Computed values

1. the aqueous cleavage of the Si-O bond of SiF3-OSi(OH)F2 (a cluster model of SiO2) by H3PO4, 3 further explicit waters, etchant at 1 mol/L, associative path: LC-ωPBE-D3(BJ)/SMD//B3LYP-D4 (remark: this method missed its lab check) Gibbs free energy of the second intermediate (adduct) relative to the separated reactants at 25 °C 2.0 kJ/mol, G_rel of the product complex (25 °C, reference: infinitely separated reactants) 16.1 kJ/mol
2. Co (space group P6₃/mmc, no. 194), Cᵢ migration, spin-polarized, FM order: PBEsol on rescaled RPBE geometries (remark: the same calculation in RPBE missed its lab check on diffusivities) activation energy for migration in the (001) plane neglecting zero-point energy 1.42 eV, ΔE_m for in-plane diffusion in (001), incl. RPBE ZPE 1.38 eV
3. NiCl2(10-14) with one added NiCl2 unit, reaction Ni* + 2 Cl* + 2 C2H6(g) → Ni(C2H5)2(g) + 2 HCl(g) at the added Ni atom (originally bonded to 4 Cl), 1.44 nm² cell: ωB97M-V//r2SCAN+rVV10 (remark: r2SCAN+rVV10 missed its lab check on which materials etch) overall reaction energy per atom removed 4.87 eV
4. amorphous indium gallium oxide with an atomic In:Ga ratio of 1:5, O atom (bonded to 3 Ga; 3.30 Å from the defect) at an O vacancy holding two H (charge 0; as two H on metals; the missing O was bonded to 3 Ga; nearest metals Ga at 2.0 Å, Ga at 2.1 Å, Ga at 2.5 Å, Ga at 3.4 Å and In at 3.5 Å): HSE06 on r2SCAN geometries (remark: such values missed their lab check; a learned potential made the glass) ¹⁷O NMR quadrupolar coupling parameter C_Q 6.70 MHz
5. hydrogenated amorphous silicon, with 10% H (modelled as H12Si108), reaction Si-H + NH3 → Si-NH2 + H2 of one molecule with one Si-H bond, at one 1.5 Å bond picked as typical, with the attacked Si bonded to H at 1.50, Si at 2.35, Si at 2.36 and Si at 2.36 Å, and the leaving H to 1 Si: rev-vdW-DF2 on r2SCAN+rVV10 geometries (remark: barely checked against measurements; a learned potential made the glass; probably about 0.2 eV too low, to judge by coupled cluster on molecules; the highest of 2 saddles) reaction barrier measured from the molecule's most stable state beside the bond 0.34 eV
6. hydroxylated monoclinic HfO2(-111), with 2.3 terminal OH and 2.3 bridging OH per nm², band of the antisymmetric C-H stretch of CH2 bonded to two C (mixed with the antisymmetric C-H stretch of CH2 bonded to C and Si; one mode per cell) at the reacting site after the step O-H* + Si(nPr)Cl3 → O-Si(nPr)Cl2* + HCl, 1.3 nm² cell: rev-vdW-DF2 (remark: the product may have lower forms) average length of the bonds undergoing the stretching vibration 1.104 Å
7. H in place of one Mo atom 1.4 Å below the Mo(100) surface, H sits at the side of the vacancy, whose formation is included: rev-vdW-DF2 (remark: this method missed its lab check on pure metals; metastable, as a structure with a displaced host atom lies over 1 eV lower) E_f(H_Mo) with μ_H = ½ E(H₂, g) and μ_Mo from bulk Mo 1.32 eV, ΔE_seg (this site minus the equivalent site at 4.6 Å depth) -1.59 eV
8. gas-phase reaction AlMe2(OAc) → AlMe2 + OAc: a collision-limit estimate on CCSD(T)//PBE0-D3(BJ) (remark: not checked against measurements; the program warned about an electronic state) log10 of an upper bound on the high-pressure rate constant in s⁻¹ at 200 °C -45.5, log10 of an upper bound on the high-pressure rate constant in s⁻¹ at 300 °C -34.2, log10 of an upper bound on the high-pressure rate constant in s⁻¹ at 400 °C -26.2
9. wurtzite ZnO, complex of substitutional Mg on the Zn site and substitutional Cu on the Zn site (Mg_Zn–Cu_Zn), charge +1, spin 1, about C1 symmetry, nucleus: O with 1 Cu at 1.89 Å and 3 Zn at 2.03 to 2.04 Å, 1.89 Å from the atom with the most spin: PBEsol on HSE06 geometries a_iso(¹⁷O) -18.5 MHz, anisotropic ¹⁷O hyperfine coupling constant b (A∥ = a + 2b) -14.2 MHz, ¹⁷O NQCC -3.41 MHz, atomic spin population (Voronoi partitioning) 0.218 electrons
10. low-cristobalite SiO₂(101) (single-silanol coverage: 4.9 nm⁻²), band of the O-H stretch of OH bonded to Hf and Si (one mode per cell) at the reacting site before the step O-Hf(NEtMe)(OH)2* + H2O → O-Hf(OH)3* + HNEtMe (earlier: Hf(NEtMe)4 binds at O-H and loses NEtMe as HNEtMe, then H2O replaces the grafted group's NEtMe with OH, releasing HNEtMe (twice)), cell area 1.6 nm²: DFT (PBEsol) (remark: such values missed their lab check in r2SCAN+rVV10) harmonic vibrational wavenumber ν̃ 3537 cm⁻¹
11. non-crystalline InGaZnO₄, one Kr atom, at one cell's bottleneck, in a ring of 3 In, 3 Zn and 6 O atoms, centred 2.04 Å from the nearest atom of the undisturbed glass, closest contact Kr to O 2.64 Å: transition-state theory on r2SCAN+rVV10 (remark: not checked against measurements; a learned potential made the glass; bonds of the glass change; a lower path may be missing; uncertain by an order of magnitude or more; a real film may be far more permeable) log_10 of the 25 °C dilute-gas permeability through that cell, expressed in mol s⁻¹ m⁻¹ Pa⁻¹ -94.6, log_10 of the 200 °C dilute-gas permeability through that cell, expressed in mol s⁻¹ m⁻¹ Pa⁻¹ -65.0, log_10 of the 400 °C dilute-gas permeability through that cell, expressed in mol s⁻¹ m⁻¹ Pa⁻¹ -50.0
12. adsorbate-free W(110), band of the in-plane vibration of H bonded to three W (the lower in wavenumber of 2 such; 2 modes per cell) at the reacting site after the step aniline → NHPh* + H* (aniline dissociates at a bond to H), cell area 1.1 nm²: DFT (PBEsol) (remark: such values missed their lab check in r2SCAN+rVV10; the product may have lower forms) intensity-weighted band centre (harmonic) 590 cm⁻¹
13. reaction Ti(N(CH3)2)3Cp(g) + 4 Al(CH3)3(g) + 9/2 H2(g) → Al3Ti(s) + AlCp(g) + 3 HCN(g) + 15 CH4(g): r2SCAN+rVV10//rev-vdW-DF2 (remark: this method missed its lab check, putting depositions too far uphill) electronic reaction energy ΔE_r -2.64 eV, Δ_rG at 200 °C, p_i = 1 bar for every gas -7.60 eV, Δ_rG at 300 °C, p_i = 1 bar for every gas -8.68 eV, Δ_rG at 400 °C, p_i = 1 bar for every gas -9.70 eV
14. unmodified (1̄11) face of monoclinic-phase ZrO₂, reaction Zr* + Hdmae(g) → Zr(dmae)* + H* (on O) (dmae = 2-dimethylaminoethoxide) at a top Zr atom (originally bonded to 6 O), 1.33 nm² surface cell: RPBE//r2SCAN+rVV10 (remark: not checked against measurements) energy of reaction for ligand uptake -0.90 eV
15. amorphous Ga₂O₃ (a-Ga₂O₃), Ga atom (bonded to 4 O; 2.68 Å from the defect) at interstitial H (charge +1; as a hydroxyl; nearest metals Ga at 2.5 Å, Ga at 2.5 Å, Ga at 2.7 Å, Ga at 2.9 Å and Ga at 3.1 Å): DFT (r2SCAN) (remark: not checked against measurements; a learned potential made the glass; without the cell's charged background, about 0.2 eV higher per unit of positive charge; with the core hole its sign may differ) Ga 1s BE shift (initial state only) vs. mean Ga BE of the defect-free film -0.05 eV, defect-induced initial-state shift in the Ga 1s binding energy of the same atom 0.12 eV
16. I transfer from adsorbed SiI₃N(CH₃)₂ to the Mo/Si-terminated tetragonal MoSi₂(110) surface to give SiI₂N(CH₃)₂* and I*: optB88-vdW//rev-vdW-DF2 (remark: the same calculation in rev-vdW-DF2 missed its lab check; only an estimate, as no saddle converged; further bonds break past the saddle) activation energy from the adsorbed reactant 0.10 eV, TS energy vs. gas-phase reactant -2.81 eV